Calculations on Nd<sub>2</sub>SmPa<sub>3</sub>O<sub>12</sub> [P-3m1] with r2SCAN meta-GGA yield a bulk modulus B<sub>0</sub> of 197 GPa.
With r2SCAN meta-GGA, we obtain for LiAl<sub>7</sub>O<sub>2</sub>N<sub>6</sub> [Pbam] a bulk modulus B<sub>0</sub> of 172 GPa.
Calculations on Sc<sub>2</sub>RuAl [Fm-3m] with r2SCAN meta-GGA yield a bulk modulus B<sub>0</sub> of 118 GPa.
With r2SCAN meta-GGA, we obtain for Cs<sub>11</sub>Sb<sub>3</sub>O<sub>13</sub> [P-1] a bulk modulus B<sub>0</sub> of 24 GPa.
Calculations on CoMnS2 [I-42d] with r2SCAN meta-GGA yield a bulk modulus B<sub>0</sub> of 65 GPa.
With r2SCAN meta-GGA, we obtain for ordered Zr<sub>0.25</sub>Ti<sub>0.75</sub>N [Cmmm] a bulk modulus B<sub>0</sub> of 282 GPa.
Calculations on Lu<sub>4</sub>Sn<sub>3</sub>O<sub>12</sub> [P-1] with r2SCAN meta-GGA yield a bulk modulus B<sub>0</sub> of 179 GPa.
With r2SCAN meta-GGA, we obtain for orthorhombic BaGeO<sub>3</sub> a bulk modulus B<sub>0</sub> of 56 GPa.